Calculated properties

- the gas-phase abstraction Pt(CH3)2(cod) + CH3 → Pt(CH2)(CH3)(cod) + CH4, cod: 1,5-cyclooctadiene: r2SCAN-D4//ωB97X-D3(BJ) (remark: the same calculation in ωB97M-V missed its lab check on activation energies) activation enthalpy ΔH‡ at 298 K for the doublet pathway from isolated reactants 26.7 kJ/mol
- the gas-phase reaction Hf(CH3)2Cp2 + Si(OH)(NH2)3 → Hf(OSi(NH2)3)(CH3)2Cp + CpH, second reactant: a molecular model of a silanol on nitride; surface modeled: silicon nitride: PW6B95-D3(BJ)//ωB97X-D3(BJ) (remark: not checked against measurements; part of the path wasn't followed, so the barrier may be higher) Δ‡H at 298 K (singlet PES, referenced to separated reactants) 67.9 kJ/mol
- the gas-phase oxidative addition Pt(CH3)2(cod) + Si2H6 → Pt(SiH3)2(CH3)2(cod), cod: 1,5-cyclooctadiene: PW6B95-D3(BJ)//ωB97X-D3(BJ) (remark: the same calculation in ωB97M-V missed its lab check on activation energies) Δ‡H at 298 K (singlet PES, referenced to separated reactants) 61.4 kJ/mol
- the gas-phase reaction TaF4(OiPr) → TaF4(OH) + propene: r2SCAN-D4//PBE0-D3(BJ) (remark: not checked against measurements) Δ‡H at 298 K (one step) 168.0 kJ/mol
- gas-phase reaction NbF5 + H2 → NbHF4 + HF: r2SCAN-D4//PBE0-D3(BJ) (remark: not checked against measurements; the saddle lies below the separated products) ΔH^‡ at 298 K for one step, referenced to isolated reactants 141.4 kJ/mol
- gas-phase reaction ZrCp2Me2 + NH3 → ZrCpMe2(NH2) + CpH: ωB97M(2)//PBE0-D3(BJ) (remark: not checked against measurements; the barrier from the reactants' complex may be much higher) ΔH^‡ at 298 K for one step, referenced to isolated reactants 162.2 kJ/mol
- gas-phase reaction Ti(NiPr2)(OMe)3 → TiH(OMe)3 + iPrN=CMe2: ωB97M-V//PBE0-D3(BJ) (remark: not checked against measurements) Δ‡H at 298 K (one step) 167.6 kJ/mol, one-step activation free energy at 298 K and 1 bar 175 kJ/mol, one-step activation free energy at 500 K and 1 bar 177 kJ/mol, one-step activation free energy at 700 K and 1 bar 178 kJ/mol
- gas-phase reaction SiCl2I2 → SiCl2 + I2: ωB97M-V//PBE0-D3(BJ) (remark: this method missed its lab check on main-group barriers; the program warned about an electronic state) one-step enthalpy of activation, 298 K 320.2 kJ/mol
- gas-phase reaction Pd(dmap)2 + H2O → Pd(OH)(dmap) + Hdmap, dmap: 1-dimethylamino-2-propoxo: CCSD(T)//PBE0-D3(BJ) (remark: not checked against measurements; the saddle lies below the separated products; the barrier from the reactants' complex may be much higher) ΔH^‡ at 298 K for one step, referenced to isolated reactants 61.9 kJ/mol
- the gas-phase reaction Ti(OMe)3(OEt) → Ti(OH)(OMe)3 + C2H4: PBE0-D3(BJ) (remark: not checked against measurements) Δ‡H at 298 K (one step) 262.2 kJ/mol, single-step entropy of the transition state relative to the reactants at 298 K and 1 bar 9 J/(mol K)
- reaction SiH2I2(g) + Si2H6(g) → SiH3SiH2I(g) + SiH3I(g): CCSD(T)//ωB97X-D3(BJ) (remark: not checked against measurements; its basis overbinds saddles with such heavy atoms, so the barrier is probably too low) Δ‡H at 298 K (singlet PES, referenced to separated reactants) 228.6 kJ/mol
- gas-phase reaction BH2(OMe) → BH3 + HCHO: PBE0-D3(BJ)//ωB97M-V (remark: not checked against measurements; the saddle lies below the separated products) Δ‡H at 298 K (one step) 236.1 kJ/mol
- gas-phase reaction HfCp(NMe2)3 + H2O → HfCp(NMe2)2(OH) + HNMe2: PBE0-D3(BJ) (remark: not checked against measurements; the reactants first form a complex; the barrier from the reactants' complex may be much higher) ΔH^‡ at 298 K for one step, referenced to isolated reactants -11.3 kJ/mol, entropy change from separated reactants to the transition state of one step (298 K, 1 bar) -175 J/(mol K)
- gas-phase reaction Pt(CH3)3Cp → Pt(CH3)2 + cyclo[CH(CH3)CHCHCHCH]: r2SCAN-D4//PBE0-D3(BJ) (remark: the same calculation in ωB97M-V missed its lab check on main-group barriers) one-step enthalpy of activation, 298 K 191.8 kJ/mol
- gas-phase reaction Ga(NEt2)3 + H2S → Ga(NEt2)2(SH) + HNEt2: PBE0-D3(BJ) (remark: not checked against measurements; the reactants first form a complex; the barrier from the reactants' complex may be much higher) ΔH^‡ at 298 K for one step, referenced to isolated reactants -15.6 kJ/mol, entropy change from separated reactants to the transition state of one step (298 K, 1 bar) -166 J/(mol K)
- the gas-phase reaction GaH2(OiPr) → GaH2(OH) + propene: PBE0-D3(BJ) (remark: not checked against measurements) Δ‡H at 298 K (one step) 250.2 kJ/mol, single-step entropy of the transition state relative to the reactants at 298 K and 1 bar 10 J/(mol K)